{"formula": "tetragonal Mg2ZnN2", "sg": "I4/mmm", "xc": "r²SCAN", "average Bader volume of Mg [Å3]": 5.1, "average Bader volume of Zn [Å3]": 15.5, "average Bader volume of N [Å3]": 16.9}
{"formula": "orthorhombic Cu3Ag", "sg": "Pmmm", "xc": "r²SCAN", "average Bader volume of Cu [Å3]": 12.0, "average Bader volume of Ag [Å3]": 15.9}
{"formula": "cubic Mn2TiSi", "sg": "Fm-3m", "xc": "r²SCAN", "average Bader volume of Mn [Å3]": 12.1, "average Bader volume of Ti [Å3]": 9.0, "average Bader volume of Si [Å3]": 14.3}
{"formula": "monoclinic SrPb5Se6", "sg": "C2/m", "xc": "r2SCAN+rVV10", "average Bader volume of Sr [Å3]": 19.4, "average Bader volume of Pb [Å3]": 25.8, "average Bader volume of Se [Å3]": 33.8}
{"formula": "monoclinic Ag2InGa6", "sg": "C2/m", "xc": "r²SCAN", "average Bader volume of Ag [Å3]": 20.2, "average Bader volume of In [Å3]": 22.2, "average Bader volume of Ga [Å3]": 18.5}
{"formula": "CrV3(PO4)6", "sg": "R3", "xc": "r2SCAN+U", "average Bader volume of Cr [Å3]": 7.5, "average Bader volume of V [Å3]": 6.1, "average Bader volume of P [Å3]": 2.8, "average Bader volume of O [Å3]": 15.4}
{"formula": "PoO2", "sg": "Fm-3m", "xc": "r²SCAN", "average Bader volume of Po [Å3]": 15.0, "average Bader volume of O [Å3]": 12.8}
{"formula": "rhombohedral Y8Si3PS4", "sg": "R-3m", "xc": "r²SCAN", "average Bader volume of Y [Å3]": 15.6, "average Bader volume of Si [Å3]": 32.8, "average Bader volume of P [Å3]": 30.9, "average Bader volume of S [Å3]": 29.0}
{"formula": "tetragonal PtCuAu2", "sg": "P4mm", "xc": "r²SCAN", "average Bader volume of Pt [Å3]": 17.0, "average Bader volume of Cu [Å3]": 10.3, "average Bader volume of Au [Å3]": 17.2}
{"formula": "tetragonal TiCo2Pt", "sg": "P4/mmm", "xc": "r²SCAN", "average Bader volume of Ti [Å3]": 8.8, "average Bader volume of Co [Å3]": 11.9, "average Bader volume of Pt [Å3]": 18.9}
{"formula": "KBrO4", "sg": "Pnma", "xc": "r²SCAN", "average Bader volume of K [Å3]": 19.8, "average Bader volume of Br [Å3]": 9.2, "average Bader volume of O [Å3]": 17.3}
{"formula": "hexagonal Na2Ba2BiSb", "sg": "P-6m2", "xc": "r2SCAN+rVV10", "average Bader volume of Na [Å3]": 10.9, "average Bader volume of Ba [Å3]": 32.2, "average Bader volume of Bi [Å3]": 63.4, "average Bader volume of Sb [Å3]": 61.8}
{"formula": "rhombohedral Co3Se8", "sg": "R-3", "xc": "r²SCAN", "average Bader volume of Co [Å3]": 10.7, "average Bader volume of Se [Å3]": 20.9}
{"formula": "monoclinic C9H9CrNO7", "sg": "Cc", "xc": "r2SCAN+rVV10", "average Bader volume of N [Å3]": 11.5, "average Bader volume of H [Å3]": 5.9, "average Bader volume of Cr [Å3]": 8.1, "average Bader volume of C [Å3]": 9.2, "average Bader volume of O [Å3]": 18.3}
{"formula": "tetragonal KCeSe4", "sg": "P4/nbm", "xc": "r2SCAN+rVV10", "average Bader volume of K [Å3]": 21.6, "average Bader volume of Ce [Å3]": 20.3, "average Bader volume of Se [Å3]": 31.4}
{"formula": "orthorhombic YOF", "sg": "Fddd", "xc": "r²SCAN", "average Bader volume of Y [Å3]": 12.6, "average Bader volume of O [Å3]": 15.1, "average Bader volume of F [Å3]": 15.5}